Computed values

compound; theory; shortest adsorbate-to-substrate O–Ir bond distance [Å]; shortest adsorbate-to-substrate C–Ir bond distance [Å]; longest carbon-carbon bond length in the adsorbate [Å]; d(C–O) in the adsorbate [Å]
CH3C(O)CC(CH3)O adsorbed on Ir(211); rev-vdW-DF2; 2.02; 2.00; 1.51; 1.29